Computed values

tetragonal γ-lithium aluminate, +1% biaxial strain in the (001) plane
functional: PET-OMAD-S (machine-learned potential)
strain energy: 0.998 meV/atom
avg. in-plane stress (+ = tension): 1.512 GPa

ordered LiTa0.5Nb0.5O3 in R-3
functional: PBEsol
harmonic mean of the directional hole effective masses: 1.679 m_e

ordered Na0.5Li0.5TaO3 in Amm2
functional: MACE-MPA-0+D3(BJ) (machine-learned potential)
formation energy from the elements: -2.8 eV atom⁻¹

YIn3 in Pm-3m, at 10 GPa
functional: r²SCAN+SOC
remark: doubtful
average electron speed at the Fermi level: 6.669 10⁵ m/s